Relaxed structures from a DFT study of C on O's site next to interstitial Cu in SiO2 (P3221)

They can include metastable forms and reference structures, such as a clean host or a free molecule. Learned potentials proposed many of the starting structures, and made any amorphous part.

A periodic cell (CCuO95Si48, charge -3), relaxed in HSE06:
145
Lattice="-12.2981 4.2602 0 -2.4596 -12.7805 0 7.3788 4.2602 10.8321" pbc="T T T"
Si -8.518 -6.289 0.047
Si -1.252 -2.045 0.075
Si -13.437 -6.219 0.295
O -4.652 -10.58 0.427
O -11.745 -6.236 0.432
O -2.138 -5.963 0.545
O -7.027 -6.05 0.617
O -7.104 2.622 0.622
O -2.225 -11.637 0.74
O -9.564 -1.772 0.659
O -4.645 -1.802 0.675
O -12.043 2.224 0.725
Si -1.329 0.827 0.783
O -12.027 -2.506 1.124
O -7.104 -2.524 1.075
O -9.487 1.769 1.138
O -4.689 1.752 1.063
O -4.588 -6.705 1.194
O -2.196 -2.738 1.239
O -9.416 -6.761 1.291
Si -10.955 -6.51 1.791
Si -6.052 -6.516 1.822
Si -1.173 -6.397 1.766
Si -8.522 -2.271 1.779
Si -3.629 -2.335 1.823
Si -10.929 1.95 1.821
Si -6.101 2.054 1.751
O -1.138 -9.906 1.924
O -1.639 0.449 2.356
O -6.648 0.688 2.411
O -11.445 -7.856 2.54
O -6.565 -7.909 2.452
O -4.239 -3.678 2.468
O -8.991 -3.642 2.463
O -1.798 -7.551 2.621
O -11.223 0.584 2.613
O -1.032 -5.159 2.777
O -10.871 -5.353 2.923
O -8.413 -1.154 2.931
O 1.443 -1.138 2.922
O -5.988 3.141 2.939
Si -2.056 -9.129 2.969
O -6.065 -5.414 2.998
O -3.558 -1.217 2.992
O -3.593 -9.467 3.066
Si -2.587 -0.033 3.523
Si -7.495 -8.53 3.611
Si -9.943 -4.256 3.615
Si -0.075 -4.2 3.604
Si -7.51 -0.001 3.584
Si -9.932 4.225 3.628
Si -5.119 -4.284 3.67
Cu -4.066 -8.036 4.183
O -0.975 -3.001 4.181
O -3.531 1.117 4.16
O -8.388 -7.385 4.295
O -10.827 -3.083 4.268
O -6.088 -3.128 4.255
O -8.482 1.063 4.288
O 1.379 0.937 4.419
O -1.364 -9.26 4.478
O -6.547 -0.611 4.721
O -8.956 3.565 4.741
O -9.034 -4.904 4.778
O 0.677 -4.909 4.831
O -1.699 -0.572 4.773
O -4.153 3.569 4.776
O -4.197 -4.822 4.856
Si -8.479 -6.258 5.448
Si -6.115 -2.008 5.411
Si -1.158 -1.951 5.38
Si -8.537 2.188 5.438
Si -3.624 2.166 5.372
Si 1.383 2.24 5.366
Si -3.769 -6.323 5.467
Si 1.278 -6.263 5.451
O -2.218 -6.015 6.017
O 2.838 2.42 6.036
O -7.045 -5.966 6.101
O -4.669 -1.785 6.074
O -9.607 -1.653 6.136
O 0.264 -1.696 6.093
O -7.104 2.36 6.133
O -2.218 2.414 6.104
O 0.243 -6.808 6.546
O -7.167 -2.457 6.537
O -2.183 -2.531 6.476
O -4.647 1.628 6.504
O 2.7 -2.515 6.563
O 0.32 1.959 6.556
O -7.017 5.988 6.595
O -4.577 -6.427 6.918
Si -1.218 -6.502 7.161
Si -3.606 -2.268 7.19
Si 1.266 -2.235 7.227
Si 3.817 1.97 7.225
Si -1.131 2.054 7.23
Si -8.59 -2.232 7.265
Si -6.036 1.925 7.263
Si -6.095 -6.304 7.376
O -1.7 -7.883 7.843
O 3.12 -7.866 7.825
O 3.296 0.569 7.846
O -4.079 -3.621 7.891
O 0.729 -3.6 7.873
O -1.516 0.66 7.948
O -6.504 0.603 8.043
O -4.13 5.073 8.003
O -1.104 -5.385 8.338
O -3.429 -1.08 8.266
O -5.891 3.149 8.294
O 3.875 -5.391 8.428
O 1.371 -1.115 8.378
O 3.829 3.081 8.364
O -1.13 3.187 8.382
O -6.191 -5.119 8.462
Si -0.187 -4.264 9.025
Si -2.531 0.003 9.024
Si 2.33 0.012 9.007
Si -0.156 4.305 9.015
Si 2.226 -8.498 9.071
Si -5.131 -4.042 9.065
Si -5.081 4.317 9.055
Si -7.497 -0.037 9.169
O 1.115 -7.322 9.425
O -5.868 -2.745 9.57
O 1.407 1.186 9.603
O -1.121 -3.138 9.703
O 3.806 -3.108 9.667
O -3.491 1.139 9.651
O -6.114 5.342 9.714
O -1.05 5.462 9.674
O 0.767 -4.861 10.178
O -4.243 -4.827 10.192
O -1.665 -0.651 10.219
O 3.209 -0.614 10.192
O -4.135 3.632 10.177
O 0.774 3.65 10.167
O -6.69 -0.576 10.432
C 5.557 3.804 10.495
Si 1.231 -6.329 10.692
Si 3.763 -1.989 10.825
Si -3.628 2.249 10.816
Si 1.316 2.269 10.796
Si -1.176 6.608 10.797

A periodic cell (CCuO95Si48, charge -2, net moment 1 μB), relaxed in HSE06:
145
Lattice="-12.2981 4.2602 0 -2.4596 -12.7805 0 7.3788 4.2602 10.8321" pbc="T T T"
Si -3.68 -6.278 0.034
Si -6.068 -2.006 0.001
Si -8.557 2.269 0.009
Si -1.192 -1.95 0.066
O -4.686 -10.495 0.506
O -7.137 -5.729 0.585
O -9.562 -1.757 0.622
O -7.102 2.547 0.616
O -12.114 -6.052 0.725
O -2.229 -6.089 0.69
O -4.643 -1.792 0.698
O -11.999 2.336 0.741
Si -1.332 0.936 0.868
O -2.238 -11.329 0.969
O -4.706 1.694 1.02
O -9.596 -6.669 1.11
O -12.02 -2.471 1.111
O -7.118 -2.514 1.119
O -4.755 -6.702 1.151
O -2.169 -2.656 1.201
O -9.503 1.765 1.207
Si -6.227 -6.406 1.743
Si -11.03 -6.507 1.82
Si -1.159 -6.528 1.815
Si -8.561 -2.265 1.782
Si -3.606 -2.315 1.827
Si -6.099 1.997 1.762
Si -10.953 1.967 1.876
O -6.995 -7.739 2.151
O -9.091 -3.635 2.434
O -1.691 0.491 2.395
O -6.649 0.599 2.367
O -11.456 -7.91 2.48
O -1.552 -7.9 2.511
O -4.189 -3.685 2.459
O -11.373 0.584 2.58
Cu -5.219 -9.279 2.811
O -1.074 -5.35 2.916
O -10.952 -5.386 2.976
O -6.065 -5.417 3.009
O -8.471 -1.159 2.953
O -3.55 -1.222 3.021
O 1.422 -1.137 3.005
O -6.012 3.051 2.958
O -3.432 -9.679 3.124
Si -7.385 -8.64 3.556
Si -9.98 -4.281 3.621
Si -5.111 -4.282 3.632
Si -0.138 -4.263 3.631
Si -7.525 -0.009 3.571
Si -2.605 -0.028 3.582
Si -9.932 4.26 3.646
Si -2.52 -8.541 3.658
O -8.352 -7.447 4.211
O -1.063 -3.099 4.247
O -3.364 -7.282 4.275
O -10.88 -3.139 4.312
O -6.056 -3.137 4.256
O -8.446 1.117 4.256
O -3.549 1.088 4.278
O 1.469 1.152 4.305
O -9.019 -4.951 4.718
O -6.562 -0.623 4.714
O -1.514 -9.06 4.838
O -4.176 -4.862 4.811
O 0.709 -4.918 4.827
O -1.643 -0.596 4.757
O -8.99 3.615 4.79
O -4.465 3.513 5.061
Si -8.483 -6.345 5.35
Si -3.574 -6.221 5.441
Si -6.093 -2.003 5.397
Si -1.126 -1.968 5.395
Si -8.493 2.226 5.428
Si 1.359 2.297 5.438
Si 1.291 -6.273 5.456
Si -3.693 2.174 5.477
O -7.05 -6.028 6.025
O -4.631 -1.814 6.04
O 0.329 -1.743 6.044
O -2.164 -5.898 6.15
O -9.559 -1.68 6.069
O -7.055 2.4 6.111
O -2.235 2.506 6.091
O 2.794 2.489 6.138
O 0.282 1.804 6.542
O -7.038 5.975 6.525
O -4.594 -6.782 6.564
O 0.279 -6.762 6.607
O 2.768 -2.519 6.568
O -7.112 -2.445 6.559
O -2.13 -2.444 6.562
O -4.608 1.542 6.671
Si -6.052 -6.499 7.191
Si -8.571 -2.245 7.218
Si -3.594 -2.244 7.194
Si 1.324 -2.238 7.212
Si -1.167 2.034 7.191
Si 3.849 1.991 7.248
Si -1.153 -6.463 7.272
Si -6.042 1.955 7.285
O 3.162 -7.885 7.775
O -1.667 0.647 7.845
O -1.704 -7.836 7.9
O -4.001 -3.649 7.861
O 0.783 -3.598 7.876
O 3.321 0.598 7.877
O -4.112 4.947 7.912
O -6.612 0.635 8.009
O -5.963 -5.326 8.292
O -3.577 -1.087 8.318
O 3.814 -5.409 8.401
O -1.075 -5.341 8.429
O 1.406 -1.107 8.355
O -1.078 3.139 8.368
O 3.941 3.07 8.425
O -5.949 3.153 8.364
Si -5.021 -4.226 8.973
Si 2.354 0.014 9.02
Si -2.666 0.068 8.966
Si -5.086 4.339 9.042
Si -0.158 4.273 9.04
Si 2.305 -8.455 9.07
Si -0.14 -4.193 9.057
Si -7.584 -0.022 9.108
O 1.193 -7.273 9.405
O -5.889 -2.998 9.518
O -3.588 1.229 9.596
O 3.744 -3.153 9.722
O -1.052 -3.022 9.68
O 1.416 1.159 9.651
O -1.113 5.386 9.703
O -6.034 5.466 9.674
O -4.19 -4.888 10.187
O 0.782 -4.818 10.215
O 3.255 -0.627 10.189
O -1.784 -0.542 10.159
O 0.784 3.632 10.183
O -4.152 3.709 10.207
O -6.696 -0.654 10.289
C 5.702 3.941 10.496
Si 1.216 -6.302 10.694
Si -6.139 -2.071 10.821
Si -1.197 -1.883 10.815
Si -3.642 2.308 10.798

A periodic cell (CCuO95Si48, charge -1), relaxed in HSE06:
145
Lattice="-12.2981 4.2602 0 -2.4596 -12.7805 0 7.3788 4.2602 10.8321" pbc="T T T"
Si -3.648 -6.295 0.005
Si -6.073 -2.022 0.003
Si -1.178 -2 0.006
Si -8.55 2.276 0.016
Si -8.563 -6.212 0.059
O -4.667 -10.551 0.39
O -7.089 2.549 0.631
O -2.197 -6.092 0.651
O -12.095 -6.033 0.699
O -9.581 -1.771 0.653
O -4.636 -1.827 0.682
O -11.988 2.327 0.681
O -7.139 -5.949 0.763
Si -1.273 0.852 0.759
O -2.233 -11.281 0.878
O -4.675 1.711 1.045
O -2.153 -2.682 1.149
O -12.03 -2.565 1.097
O -7.122 -2.517 1.128
O -4.679 -6.771 1.154
O -9.607 -6.745 1.16
O -9.497 1.809 1.226
Si -1.166 -6.582 1.797
Si -11.054 -6.51 1.828
Si -8.561 -2.261 1.8
Si -3.576 -2.326 1.797
Si -6.088 1.993 1.763
Si -6.094 -6.491 1.865
Si -10.972 1.978 1.854
Cu -4.379 -9.555 1.959
O -1.6 0.484 2.312
O -6.621 0.625 2.418
O -11.524 -7.9 2.482
O -6.599 -7.892 2.476
O -1.658 -7.949 2.476
O -4.133 -3.681 2.48
O -9.077 -3.629 2.475
O -11.383 0.585 2.543
O -1.04 -5.405 2.895
O -5.964 3.09 2.934
O -10.954 -5.38 2.973
O -3.494 -1.195 2.955
O -8.464 -1.136 2.952
O 1.334 -1.111 2.973
O -5.96 -5.427 3.064
Si -2.527 -0.023 3.509
O -3.651 -9.48 3.592
Si -7.527 -8.549 3.622
Si -10.005 -4.264 3.634
Si -0.141 -4.277 3.594
Si -7.542 0.014 3.594
Si -10.034 4.289 3.631
Si -5.068 -4.224 3.665
Si -2.532 -8.41 3.787
O -6.039 -3.062 4.212
O -1.08 -3.112 4.191
O -3.443 1.139 4.161
O -8.478 1.157 4.233
O -8.483 -7.424 4.256
O -3.206 -7.024 4.291
O -10.921 -3.129 4.31
O 1.38 1.214 4.257
O -1.59 -0.592 4.697
O -9.059 -4.925 4.759
O 0.701 -4.898 4.813
O -6.603 -0.584 4.764
O -9.115 3.637 4.791
O -4.15 3.6 4.778
O -1.462 -8.975 4.884
O -4.176 -4.714 4.917
Si -1.123 -1.983 5.343
Si -8.532 -6.297 5.414
Si -6.108 -1.977 5.405
Si -3.597 2.203 5.366
Si -8.56 2.261 5.409
Si 1.346 2.334 5.426
Si 1.265 -6.254 5.451
Si -3.542 -6.072 5.514
O -7.062 -6.06 6.02
O 0.325 -1.782 6.02
O -9.577 -1.665 6.049
O -7.105 2.507 6.045
O -4.666 -1.77 6.09
O 2.811 2.437 6.084
O -2.235 2.46 6.164
O -2.17 -5.764 6.29
O -4.675 1.649 6.447
O -4.589 -6.756 6.539
O -7.141 -2.494 6.524
O -2.149 -2.438 6.493
O 0.26 -6.734 6.612
O 2.758 -2.527 6.578
O 0.3 1.839 6.555
O -7.041 5.979 6.594
Si -6.042 -6.511 7.186
Si -8.591 -2.253 7.186
Si 1.302 -2.259 7.207
Si -3.583 -2.25 7.184
Si -6.07 1.988 7.171
Si -1.14 2.009 7.24
Si -1.151 -6.452 7.327
Si 3.806 1.963 7.252
O 3.102 -7.884 7.735
O -3.978 -3.673 7.826
O -1.721 -7.843 7.898
O 0.763 -3.621 7.876
O -6.624 0.645 7.872
O -1.577 0.602 7.901
O 3.285 0.571 7.882
O -4.077 4.915 7.89
O -5.959 -5.339 8.287
O -5.929 3.129 8.299
O 3.834 -5.422 8.372
O -3.489 -1.137 8.353
O 1.368 -1.134 8.36
O -1.073 3.119 8.411
O 3.861 3.061 8.412
O -1.035 -5.402 8.545
Si -4.994 -4.24 8.944
Si 2.264 -8.48 9.021
Si -7.551 -0.008 9.019
Si -2.578 0.012 9.015
Si 2.317 -0.013 9.024
Si -5.062 4.29 9.008
Si -0.125 -4.201 9.087
Si -0.151 4.264 9.058
O 1.148 -7.308 9.393
O -5.851 -2.995 9.47
O -3.529 1.168 9.607
O -6.02 5.417 9.626
O 3.784 -3.152 9.674
O -1.044 -3.046 9.716
O 1.382 1.132 9.66
O -1.103 5.375 9.732
O -4.165 -4.887 10.167
O 0.823 -4.806 10.247
O 3.215 -0.655 10.199
O -6.628 -0.623 10.19
O -1.707 -0.581 10.238
O -4.167 3.637 10.187
O 0.807 3.631 10.193
C 5.711 3.889 10.408
Si 1.18 -6.325 10.655
Si -6.094 -2.04 10.745
Si -3.643 2.25 10.803

A periodic cell (CCuO95Si48, charge +2, net moment 1 μB), relaxed in HSE06:
145
Lattice="-12.2981 4.2602 0 -2.4596 -12.7805 0 7.3788 4.2602 10.8321" pbc="T T T"
Si -6.119 -10.447 0.037
Si -8.529 -6.261 0.014
Si -10.967 -2.056 0.026
Si -1.023 -2.114 0.013
Si -6.079 -2.005 0.014
Si -8.477 2.173 0.057
O -4.602 -10.324 0.547
O -11.992 -6.044 0.619
O -2.153 -6.023 0.589
O -4.592 -1.742 0.592
O -11.873 2.407 0.627
O -7.069 -6.047 0.653
O -9.507 -1.829 0.654
O -7.031 2.435 0.691
O -2.169 -11.033 1.123
O -2.139 -2.38 1.124
O -9.537 -6.77 1.168
O -4.605 -6.771 1.163
O -12.001 -2.484 1.186
O -7.032 -2.488 1.22
O -9.457 1.642 1.215
O -4.576 1.817 1.247
Si -3.628 -10.775 1.762
Si -10.991 -6.521 1.804
Si -6.057 -6.521 1.812
Si -1.18 -6.51 1.78
Si -8.503 -2.264 1.834
Si -3.614 -2.211 1.783
Si -10.912 1.91 1.84
Si -6.042 2.009 1.895
O -1.704 -7.888 2.425
O -4.114 -3.597 2.423
O -11.514 0.555 2.449
O -1.677 0.617 2.391
O -11.529 -7.89 2.453
O -6.58 -7.882 2.493
O -9.012 -3.631 2.516
O -6.513 0.627 2.57
O -3.59 -9.636 2.895
O -10.921 -5.385 2.946
O -1.176 -5.371 2.922
O -3.556 -1.106 2.949
O -5.965 -5.388 2.96
O 1.427 -1.209 2.963
O -8.457 -1.109 2.958
O -6.011 3.166 3.017
Si -2.641 -8.524 3.572
Si -10.009 -4.245 3.615
Si -5.026 -4.246 3.584
Si -0.236 -4.245 3.576
Si -2.605 0.033 3.578
Si -9.997 4.242 3.602
Si -7.506 -8.496 3.656
Si -7.531 0.002 3.655
O -10.967 -3.106 4.237
O -1.132 -3.05 4.164
O 1.286 1.078 4.2
O -3.526 1.198 4.191
O -3.559 -7.389 4.258
O -8.406 -7.34 4.34
O -5.984 -3.147 4.281
O -8.469 1.151 4.273
O -1.724 -9.187 4.717
O -4.074 -4.858 4.737
O -9.114 -4.855 4.825
O 0.616 -4.875 4.787
O -1.693 -0.577 4.759
O -9.058 3.666 4.782
O -4.124 3.669 4.824
O -6.686 -0.677 4.866
Si 1.238 2.205 5.35
Si -3.577 -6.242 5.381
Si 1.211 -6.234 5.368
Si -6.108 -2.054 5.446
Si -1.178 -1.975 5.369
Si -8.548 2.28 5.424
Si -3.605 2.256 5.402
Si -8.592 -6.228 5.466
O -9.605 -1.622 5.939
O 2.729 2.418 5.933
O 0.273 -1.779 6.031
O -2.14 -6.041 6.064
O -7.09 2.517 6.066
O -2.166 2.488 6.073
O -4.714 -1.825 6.189
O -7.186 -5.892 6.257
O -2.194 -2.507 6.508
O -4.628 1.695 6.515
O 0.327 -6.767 6.612
O -4.627 -6.677 6.553
O -7.191 -2.61 6.582
O 2.74 -2.481 6.578
O 0.288 1.735 6.561
O -7.122 6.088 6.653
Si -8.632 -2.071 7.095
Si -6.054 -6.557 7.216
Si -1.146 -6.522 7.242
Si -3.592 -2.286 7.25
Si 1.275 -2.248 7.205
Si -6.064 1.968 7.177
Si -1.159 1.981 7.225
Si 3.656 2 7.167
O 3.078 -7.772 7.749
O -6.606 0.598 7.827
O -1.653 -7.906 7.879
O -4.049 -3.7 7.921
O 0.774 -3.631 7.866
O -1.686 0.612 7.882
O 3.201 0.657 7.896
O -4.084 4.874 7.89
Cu -7.669 -4.439 8.201
O 3.605 3.233 8.242
O 3.786 -5.346 8.33
O -6.032 -5.358 8.419
O -1.08 -5.397 8.395
O -3.501 -1.196 8.423
O 1.331 -1.123 8.358
O -5.932 3.064 8.353
O -1.072 3.113 8.372
Si 2.02 -8.403 8.897
Si -0.168 -4.228 9.028
Si -7.535 0.028 9.005
Si 2.26 -0.002 9.035
Si -5.002 4.167 9.03
Si -0.136 4.24 9.025
Si -4.94 -4.265 9.114
Si -2.591 -0.021 9.054
O 1.199 -7.302 9.667
O -5.994 -3.169 9.664
O -1.118 -3.097 9.658
O 3.826 -3.118 9.659
O -3.565 1.082 9.703
O 1.332 1.131 9.695
O -5.955 5.281 9.704
O -1.068 5.398 9.659
C 5.863 3.641 9.864
O -6.609 -0.666 10.124
O 0.757 -4.814 10.222
O -1.651 -0.606 10.223
O 3.21 -0.629 10.177
O -4.048 3.592 10.176
O 0.775 3.635 10.207
O -4.12 -4.949 10.28
Si -6.07 -2.001 10.826
Si 3.752 -1.998 10.82

A periodic cell (CCuO95Si48, charge +3), relaxed in HSE06:
145
Lattice="-12.2981 4.2602 0 -2.4596 -12.7805 0 7.3788 4.2602 10.8321" pbc="T T T"
Si -5.956 -1.966 0.04
Si -8.52 -6.605 0.142
Si -3.536 -6.361 0.113
O -11.702 -5.828 0.28
Si -11.041 -1.86 0.273
O -11.966 2.394 0.52
O -4.511 -10.326 0.568
O -7.014 2.384 0.568
O -9.498 -1.653 0.664
O -4.519 -1.743 0.668
O -2.089 -6.178 0.779
O -7.123 -6.144 0.753
O -7.053 -2.417 1.142
O -1.995 -10.651 1.206
O -9.58 -7.152 1.22
O -4.607 -6.756 1.24
O -2.093 -2.539 1.218
O -9.507 1.828 1.158
O -4.53 1.794 1.171
O -11.914 -2.226 1.557
Si -11.001 1.967 1.74
Si -3.531 -10.655 1.795
Si -10.952 -6.549 1.783
Si -8.495 -2.142 1.836
Si -6.011 1.989 1.77
Si -6.032 -6.529 1.924
Si -3.526 -2.225 1.861
Si -1.15 -6.457 2.057
O -11.899 -7.704 2.278
O -9.006 -3.554 2.413
O -11.471 0.57 2.402
O -4.111 -3.554 2.543
O -6.506 0.622 2.465
O -1.462 0.713 2.466
O -6.536 -7.892 2.584
O -1.499 -7.885 2.723
O -10.838 -5.321 2.768
O -3.59 -9.501 2.905
O 1.259 -1.143 2.881
O -3.413 -1.034 2.933
O -6.015 3.154 2.888
O -6.006 -5.312 2.968
O -8.433 -1.057 2.998
O -1.242 -5.248 3.112
Si 2.115 0.043 3.524
Si -7.593 -8.51 3.634
Si -9.952 -4.191 3.553
Si -0.119 -4.201 3.616
Si -7.5 0.098 3.622
Si -2.486 0.111 3.567
Si -2.64 -8.48 3.705
Si -5.091 -4.176 3.66
O -3.44 1.277 4.141
O -8.564 -7.357 4.192
O -3.541 -7.253 4.207
O -10.936 -3.113 4.201
O -6.046 -3.02 4.249
O -0.899 -2.922 4.189
O -8.446 1.267 4.181
O 1.16 1.108 4.254
O -9.118 3.75 4.596
O -9.065 -4.863 4.701
O 0.767 -4.881 4.78
O -6.641 -0.521 4.834
O -1.668 -0.496 4.827
O -4.23 -4.8 4.873
O -4.301 3.651 4.868
O -1.981 -9.252 4.964
Si -8.589 2.4 5.314
Si -8.625 -6.258 5.376
Si 1.239 -6.292 5.4
Si -3.671 -6.209 5.424
Si -6.148 -1.926 5.425
Si -1.1 -1.895 5.385
Si -3.765 2.235 5.381
Si 1.045 2.12 5.5
O -7.166 2.71 6.003
O -7.194 -6.073 6.074
O -2.257 -5.954 6.141
O -9.63 -1.813 6.103
O -4.678 -1.672 6.071
O 0.239 -1.602 6.216
O 2.463 2.358 6.201
O -2.428 2.488 6.266
O -2.172 -2.551 6.421
O -4.822 1.565 6.392
O 0.179 -6.873 6.47
O -4.698 -6.846 6.487
O 2.707 -2.381 6.473
O -7.258 6.062 6.458
O -7.12 -2.458 6.588
O -0.003 1.462 6.588
Si -3.54 -2.097 7.089
Si -6.189 2.054 7.099
Si -1.228 -6.597 7.199
Si -6.091 -6.455 7.179
Si -8.591 -2.302 7.228
Si 1.307 -2.239 7.238
Si 3.651 1.989 7.226
Si -1.376 1.888 7.267
O -6.842 0.728 7.731
O -1.853 -7.977 7.782
O 0.786 -3.653 7.812
O -2.239 0.377 7.811
O -9.045 -3.706 7.865
O 3.288 0.587 7.942
O -4.09 5.058 8.048
O -5.832 -5.141 8.09
C -3.025 -0.546 8.149
O -4.032 -3.115 8.225
O -5.878 3.113 8.264
O -1.004 -5.529 8.395
O 3.783 -5.455 8.412
O 3.763 3.121 8.362
O 1.453 -1.219 8.502
O -1.092 2.829 8.526
Si -7.564 -0.022 8.941
Si 2.295 -8.57 9.016
Si -0.077 -4.36 8.978
Si -4.945 -4.211 9.023
Si -0.177 4.12 9.009
Si -5.076 4.268 9.036
Si 2.457 -0.109 9.103
O 1.392 -7.408 9.662
O -1.045 -3.228 9.661
O -1.126 5.179 9.744
O -6.127 5.291 9.687
O 3.889 -3.275 9.846
O -6.339 -0.682 9.831
O 1.443 0.988 9.836
O -5.954 -3.324 9.931
O -3.973 -5.022 10
Si -3.386 -0.493 10.071
O 0.92 3.562 10.053
O 0.878 -4.893 10.156
O 3.405 -0.719 10.233
Cu -0.283 0.189 10.191
O -3.756 1.016 10.223
O -4.18 3.6 10.207
O 5.672 3.558 10.169
O -1.859 -0.887 10.518
Si -6.041 -1.965 10.727
Si 1.38 -6.283 10.81
Si 6.207 2.186 10.813
Si -1.106 6.411 10.79

A periodic cell (CCuO95Si48, charge +2, net moment 1 μB), relaxed in HSE06:
145
Lattice="-12.2981 4.2602 0 -2.4596 -12.7805 0 7.3788 4.2602 10.8321" pbc="T T T"
Si -6.014 -2.048 0.04
Si -3.525 -6.371 0.125
Si -8.488 -6.503 0.168
O -11.691 -5.849 0.269
Si -11.035 -1.886 0.28
O -11.981 2.388 0.52
O -4.512 -10.309 0.568
O -4.549 -1.82 0.623
O -7.021 2.378 0.572
O -9.487 -1.691 0.657
O -2.067 -6.166 0.763
O -7.066 -6.113 0.76
O -9.517 1.833 1.145
O -1.987 -10.655 1.203
O -9.534 -7.105 1.247
O -2.112 -2.57 1.185
O -7.05 -2.455 1.197
O -4.533 1.796 1.158
O -4.57 -6.75 1.281
O -11.899 -2.179 1.595
Si -11.006 1.974 1.736
Si -3.522 -10.649 1.787
Si -10.938 -6.534 1.762
Si -8.499 -2.171 1.845
Si -3.547 -2.249 1.825
Si -6.011 1.986 1.769
Si -6.013 -6.521 1.936
Si -1.143 -6.438 2.056
O -11.866 -7.711 2.261
O -11.471 0.584 2.413
O -1.47 0.719 2.448
O -9.031 -3.547 2.475
O -6.498 0.619 2.468
O -6.526 -7.891 2.583
O -4.109 -3.564 2.551
O -1.502 -7.868 2.71
O -10.872 -5.322 2.778
O -3.574 -9.5 2.905
O 1.261 -1.124 2.863
O -3.422 -1.033 2.867
O -6.006 3.152 2.885
O -5.991 -5.331 3.012
O -8.449 -1.046 2.979
O -1.259 -5.231 3.113
Si -2.508 0.106 3.533
Si 2.126 0.058 3.505
Si -7.576 -8.518 3.633
Si -9.989 -4.206 3.583
Si -0.126 -4.193 3.619
Si -7.502 0.087 3.615
Si -2.628 -8.473 3.703
Si -5.081 -4.178 3.68
O -3.484 1.257 4.093
O -8.552 -7.376 4.208
O -3.532 -7.254 4.218
O -0.903 -2.916 4.189
O 1.177 1.13 4.229
O -8.436 1.268 4.176
O -10.981 -3.145 4.254
O -6.039 -3.028 4.269
O -9.125 3.748 4.588
O -9.104 -4.894 4.727
O 0.759 -4.888 4.775
O -6.654 -0.537 4.829
O -1.69 -0.496 4.792
O -4.205 -4.797 4.883
O -4.278 3.634 4.857
O -1.946 -9.234 4.953
Si -8.6 2.398 5.307
Si -8.629 -6.281 5.391
Si 1.231 -6.288 5.421
Si -3.659 -6.208 5.435
Si -6.127 -1.924 5.441
Si -1.138 -1.89 5.384
Si -3.772 2.198 5.361
Si 1.05 2.127 5.493
O -7.197 2.718 6.026
O -7.198 -6.081 6.087
O -9.619 -1.811 6.088
O -4.671 -1.659 6.076
O -2.245 -5.964 6.155
O 0.216 -1.596 6.201
O 2.482 2.346 6.183
O -2.43 2.39 6.23
O -4.865 1.549 6.345
O -2.208 -2.542 6.401
O 2.678 -2.394 6.448
O -4.693 -6.84 6.492
O 0.197 -6.822 6.538
O -7.249 6.024 6.482
O -7.115 -2.455 6.598
O 0.013 1.478 6.57
Si -3.53 -2.016 7.14
Si -6.199 2.04 7.095
Si -1.228 -6.572 7.244
Si -6.089 -6.464 7.187
Si -8.589 -2.299 7.224
Si 1.28 -2.247 7.214
Si 3.649 1.976 7.228
Si -1.402 1.789 7.275
O -6.872 0.729 7.735
O -1.822 -7.961 7.825
O 0.761 -3.652 7.805
O -9.05 -3.704 7.856
O -1.983 0.341 7.957
O 3.273 0.585 7.958
O -4.075 5.033 8.04
O -5.849 -5.162 8.112
O -4.061 -3.124 8.193
C -3.042 -0.562 8.198
O -5.86 3.09 8.26
O 3.758 3.125 8.347
O -1.046 -5.483 8.43
O 3.764 -5.455 8.411
O 1.437 -1.228 8.483
O -1.119 2.856 8.457
Si 2.291 -8.571 9.007
Si -0.1 -4.318 9.002
Si -4.942 -4.208 9.011
Si -7.569 -0.036 8.95
Si -0.196 4.093 8.999
Si -5.055 4.242 9.033
Si 2.442 -0.127 9.112
Cu -0.41 0.187 9.373
O 1.4 -7.405 9.663
O -1.016 -3.155 9.692
O -1.127 5.166 9.746
O -6.111 5.274 9.669
O -6.354 -0.703 9.831
O 1.389 0.922 9.83
O -5.954 -3.342 9.94
O 3.886 -3.296 9.871
O -3.965 -5.029 9.982
Si -3.341 -0.491 10.031
O 0.876 -4.884 10.15
O 0.868 3.487 10.053
O 3.401 -0.744 10.228
O 5.665 3.54 10.153
O -4.167 3.583 10.212
O -3.812 0.986 10.279
O -1.84 -0.81 10.604
Si -6.015 -1.974 10.728
Si 1.381 -6.271 10.804
Si 6.201 2.167 10.796
Si -1.108 6.407 10.778
